Simulation summary

HSE06 on r²SCAN geometries run on amorphous In-Ga-Zn oxide (In:Ga:Zn = 4:2:3), O atom (bonded to 2 Ga and 1 Zn; 1.99 Å from the defect) at interstitial H (charge -1; as a hydroxyl; nearest metals Ga at 2.4 Å, Zn at 2.5 Å, Ga at 2.8 Å, Ga at 2.9 Å and In at 3.0 Å) (remark: such values missed their lab check; a learned potential made the glass; it may ionize in a larger cell; metals trap two of the electrons, and in HSE06 such forms are almost never as stable as charge +1; includes a lasting rearrangement of the glass; the sign means little, as η is near 1) finished: quadrupole coupling C_Q of ¹⁷O = -3.35 MHz
transition-state theory on RPBE with r²SCAN+rVV10's prefactor run on single Ta adatom at a densely packed step edge of Mo(110) (remark: the same calculation in r2SCAN+rVV10 missed its lab check on barriers) finished: rate per path of descending the step by a hop (25 °C) = 2.1e-15 s⁻¹, rate per path of descending the step by a hop (100 °C) = 5.5e-10 s⁻¹, rate per path of descending the step by a hop (250 °C) = 0.00082 s⁻¹, rate per path of descending the step by a hop (400 °C) = 2.2 s⁻¹
harmonic transition-state theory on optB88-vdW//rev-vdW-DF2 run on reaction MeCpH* → (MeCp)* + H* on Ir(211), MeCpH: 1-methylcyclopentadiene (remark: the same calculation in rev-vdW-DF2 missed its lab check on barriers) finished: log10 of the forward rate constant in s⁻¹ (200 °C) = 5.5, log10 of the forward rate constant in s⁻¹ (300 °C) = 6.8, log10 of the forward rate constant in s⁻¹ (400 °C) = 7.7, log10 of the backward rate constant in s⁻¹ (300 °C, per site at unit coverages) = 3.8, log10 of the reaction probability per collision from the gas (300 °C) = 0.0
rev-vdW-DF2 run on Ni(CO)4(ads) → Ni(CO)3(ads) + CO(ads) on mixed-terminated (Ni/Si) NiSi(111) (remark: this method puts whole depositions too far uphill) finished: reaction energy (each species adsorbed separately) = -0.69 eV
r²SCAN+rVV10 run on a-Si3N4 surface bearing 4.3 NH2 groups and 4.3 NH groups per nm², (cyclopentadienyl)tris(dimethylamido)hafnium adsorbed on a full inhibitor layer of 1,2,4-triazole (bound by triazole + NH2* → C2H2N3* + NH3; 3.4 per nm²), in-plane cell area 1.16 nm² (remark: one patch of a glass that a learned potential made; the slab has a lower form) finished: shortest distance from the molecule's Hf to an inhibitor's N = 2.56 Å, height of the precursor's Hf above the undisturbed layer's top heavy atom = 2.1 Å, net Bader charge of the adsorbed molecule = 0.00 e
PBEsol run on antipolar o-HfO2 (Pbca) with 12.5% Sc cation substitution compensated by 3.12% vacancies on the O sublattice, cell and ions relaxed to zero stress, single Hf28Sc4O62 SQS cell (remark: not checked against measurements) finished: shortest edge of the pseudocubic cell = 5.000 Å, middle edge of the pseudocubic cell = 5.062 Å, longest edge of the pseudocubic cell = 5.204 Å
ωB97M-V without VV10//ωB97X-D3(BJ) run on gaseous SF3Br, name: bromotrifluorosulfur (remark: not checked against measurements) finished: mean static electronic polarizability = 7.39 Å³
r2SCAN run on InAs (F-43m) with Se on 1.56% of the As sites (2.8×10²⁰ cm⁻³), periodic array of neutral dopants, at the undoped r2SCAN+rVV10 lattice, no spin-orbit coupling (remark: not checked against measurements) finished: dopant scattering potential for electrons (rms matrix element times cell volume, between states 0.45 Å⁻¹ apart and 1.25 eV from the band edge) = 68 eV Å³